Calculations on SrGaCmO₄ (I4mm, no. 107) with DFT (r2SCAN) yield a formation enthalpy of -2.89 eV atom⁻¹.